Calculated properties

At the r²SCAN with HSE06 band edges level, Sn replacing Ta in B-Ta2O5 in C2/c, No. 15 (remark: the host's gap is unsure; the carriers probably lie mostly on the host's atoms; this method missed its lab check) shows an ε(1−/0) − Ev of 0.93 eV and an Ec − ε(1−/0) of 3.81 eV.